Computed values

We ran DFT (r2SCAN) on SrYS₂ (R3̄m) and found that its elastic constant (C11) is 133 GPa, its elastic constant (C12) is 35.3 GPa, its elastic constant (C13) is 51.3 GPa, its elastic constant (C33) is 123 GPa, its elastic constant (C44) is 64.1 GPa and its elastic constant (C14) is 22.0 GPa. We ran r2SCAN+rVV10 on Y₅RhTe₄ (I4/mmm) and found that its absorption of a small sphere in water (400 to 700 nm) is 9.4 μm²/μm³ and its absorption of a small sphere in water (700 to 1350 nm) is 15 μm²/μm³. When La6CoPtIn2 (P-1) is calculated with DFT (r2SCAN), the nearest neighbours (La–Co) is 2.56 Å, the nearest neighbours (La–Pt) is 2.87 Å and the nearest neighbours (La–In) is 3.33 Å. We ran hybrid DFT (HSE06) on α-MnMoO₄ (C2/m) and found that its sizes of the largest moments within atomic spheres (Mn) is 4.18 μB. We ran r2SCAN shifted to the HSE06 gap on Gd₆MnSi₂S₁₄ (P3) and found that its calculated onset above band gap is 0.09 eV, its onset of direct absorption at 10 per μm is 2.93 eV, its direct absorption at 589 nm is 0.00 per μm and its efficiency of an ideal solar cell 0.5 μm thick by direct absorption is 9.0 %. We ran DFT (r2SCAN) on Sc₂CuZn₁₆ (R3m) and found that its mean Bader basin volume (Sc) is 12.8 Å³, its mean Bader basin volume (Cu) is 14.7 Å³ and its mean Bader basin volume (Zn) is 15.0 Å³. When NiRh₂InC (P4/mmm) is calculated with DFT (r2SCAN), the elastic constant (C11) is 362 GPa, the elastic constant (C12) is 171 GPa, the elastic constant (C13) is 160 GPa, the elastic constant (C33) is 310 GPa, the elastic constant (C44) is 39.8 GPa and the elastic constant (C66) is 81.3 GPa. We ran DFT (r2SCAN) on ScNiRu₂B (P4/mmm) and found that its resistivity times mean free path along worst axis is 25.4 ×10⁻¹⁶ Ω m² and its spin polarisation of current is -1 %. We ran r2SCAN+rVV10 on Tl₂GeBr₄ (C2/m) and found that its mean Bader charge (Tl) is 0.69 e, its mean Bader charge (Ge) is 1.01 e and its mean Bader charge (Br) is -0.60 e. We ran DFT (r2SCAN) on V6AlGe (Pm-3) and found that its absorption of a small sphere in water (400 to 700 nm) is 11 μm²/μm³ and its absorption of a small sphere in water (700 to 1350 nm) is 3.7 μm²/μm³. When Ag₅AuIn₂ (Pbam) is calculated with DFT (r2SCAN), the mean Bader charge (Ag) is -0.09 e, the mean Bader charge (Au) is -0.63 e and the mean Bader charge (In) is 0.53 e. We ran r2SCAN+rVV10 shifted to the HSE06 gap on Rb2HgSe2 (Ibam) and found that its refractive index at long wavelengths is 2.20, its electronic permittivity is 4.86, its refractive index at 589 nm is 2.46, its birefringence at long wavelengths is 0.135, its birefringence at 589 nm is 0.143 and its onset of direct absorption at 1 per μm is 2.26 eV.